Calculated properties

Calculations on Al2Nb2Ru5Ti in P4/mmm with DFT-PBEsol yield a bulk modulus of 234 GPa. With DFT-PBEsol, we obtain for NbO8Si2Y in I-4 a bulk modulus of 224 GPa. Calculations on Mn3Ru in Pm-3m with GAM (remark: doubtful) yield a bulk modulus of 267 GPa. With DFT (r2SCAN), we obtain for ZrRuSi in Pnma a bulk modulus of 193 GPa. Calculations on Cl6SnZr in R-3 with DFT-PBEsol yield a bulk modulus of 15 GPa. Calculations on Zr2AuGa in Cmmm with DFT-PBEsol yield a bulk modulus of 133 GPa. With DFT-PBEsol, we obtain for Al2NiPt in Cm a bulk modulus of 176 GPa. With PET-MAD-S 1.6 (machine-learned potential), we obtain for BeS4TeZn4 in R3m a bulk modulus of 71 GPa. With DFT-PBEsol, we obtain for O10Ta3V in P1 a bulk modulus of 126 GPa. Calculations on Al7As3P4 in R3 with DFT-PBEsol yield a bulk modulus of 80 GPa. Calculations on As2Ba2OSr2 in I4/mmm with DFT (r2SCAN) yield a bulk modulus of 47 GPa. With DFT-PBEsol, we obtain for MgPt2ScY in I-4m2 a bulk modulus of 105 GPa.